{"formula": "Sc2Lu2As3P", "sg": "I4/mmm", "xc": "PET-MAD-S 1.6 (machine-learned potential)", "bulk modulus [GPa]": 89}
{"formula": "Zn3Be3Se3TeS2", "sg": "P31m", "xc": "MACE-MPA-0 (machine-learned potential)", "bulk modulus [GPa]": 66}
{"formula": "Al4InScN6", "sg": "Cm", "xc": "PET-OMat-S+D3(BJ) (machine-learned potential)", "bulk modulus [GPa]": 177}
{"formula": "AgLi3H4F8", "sg": "R-3m", "xc": "SevenNet-l3i5 (machine-learned potential)", "bulk modulus [GPa]": 42}
{"formula": "NiPtTi2Ge2", "sg": "R3m", "xc": "MACE-MPA-0 (machine-learned potential)", "bulk modulus [GPa]": 149}
{"formula": "TiHfGeSi3", "sg": "C2", "xc": "SevenNet-l3i5 (machine-learned potential)", "bulk modulus [GPa]": 125}
{"formula": "Be3Mg", "sg": "P-6m2", "xc": "PET-OMAD-S (machine-learned potential)", "bulk modulus [GPa]": 75}
{"formula": "Li2TaNbO6", "sg": "R3", "xc": "MACE-MPA-0 (machine-learned potential)", "bulk modulus [GPa]": 77}
{"formula": "Ga2In2As3N", "sg": "Fmm2", "xc": "SevenNet-0 (machine-learned potential)", "bulk modulus [GPa]": 47}
{"formula": "PdPtW", "sg": "Imm2", "xc": "MACE-MPA-0 (machine-learned potential)", "bulk modulus [GPa]": 296}
{"formula": "Zr2TiHfSi4O16", "sg": "C2", "xc": "DFT (PBE)", "bulk modulus [GPa]": 216}
{"formula": "Co2IrAl3", "sg": "P-3m1", "xc": "MACE-MPA-0 (machine-learned potential)", "bulk modulus [GPa]": 205}
{"formula": "In2Ga3AlSb3As3", "sg": "Cm", "xc": "MACE-MPA-0+D3(BJ) (machine-learned potential)", "bulk modulus [GPa]": 56}
{"formula": "Cd3MgSe2Te2", "sg": "P3m1", "xc": "DFT (PBE)", "bulk modulus [GPa]": 39}
{"formula": "LiMgFe4O8", "sg": "F-43m", "xc": "MACE-MPA-0 (machine-learned potential)", "remark": "not the ground state", "bulk modulus [GPa]": 127}
{"formula": "Al3Ni4CoSi2", "sg": "Amm2", "xc": "MACE-MPA-0 (machine-learned potential)", "bulk modulus [GPa]": 182}
{"formula": "In4Al2Ga2S3Se5", "sg": "Pm", "xc": "PET-OMAD-S+D3(BJ) (machine-learned potential)", "bulk modulus [GPa]": 36}
{"formula": "PtSnS4", "sg": "P2/m", "xc": "PET-OMat-S+D3(BJ) (machine-learned potential)", "bulk modulus [GPa]": 48}
{"formula": "WNbO4", "sg": "Cmmm", "xc": "DFT-LDA", "bulk modulus [GPa]": 296}
{"formula": "Zr3Si3N8", "sg": "R3", "xc": "SevenNet-l3i5+D3(BJ) (machine-learned potential)", "bulk modulus [GPa]": 156}
{"formula": "3C-GeC", "xc": "DFT (r2SCAN)", "bulk modulus [GPa]": 195}
{"formula": "MgZnCl4", "sg": "C2/m", "xc": "PBE+D3(BJ)", "bulk modulus [GPa]": 23}
{"formula": "Mo3TaS8", "sg": "Imm2", "xc": "GFN1-xTB (tight binding)", "bulk modulus [GPa]": 56}
{"formula": "Lu2SO2", "sg": "Ima2", "xc": "MACE-MPA-0+D3(BJ) (machine-learned potential)", "bulk modulus [GPa]": 131}
{"formula": "Si3Ge", "sg": "P-4m2", "xc": "DFT (r2SCAN)", "bulk modulus [GPa]": 91}
{"formula": "Pt2SSeTe2", "sg": "P3m1", "xc": "PET-OMat-S (machine-learned potential)", "bulk modulus [GPa]": 49}
{"formula": "Ga4PAsSb2", "sg": "Cm", "xc": "PET-OMat-S (machine-learned potential)", "bulk modulus [GPa]": 54}
{"formula": "W3Fe", "sg": "Fm-3m", "xc": "EAM (force field)", "bulk modulus [GPa]": 253}
{"formula": "AuPtNb6", "sg": "Pm-3", "xc": "PET-OMAD-S (machine-learned potential)", "bulk modulus [GPa]": 188}
{"formula": "zinc-blende AlP", "xc": "PET-MAD-S 1.6 (machine-learned potential)", "bulk modulus [GPa]": 80, "measured": "bulk modulus 95 GPa"}
{"formula": "V2TiHfO8", "sg": "Immm", "xc": "PET-OMat-S (machine-learned potential)", "bulk modulus [GPa]": 213}
{"formula": "BiSbSeTe2", "sg": "R3m", "xc": "PBE+D3(BJ)", "bulk modulus [GPa]": 41}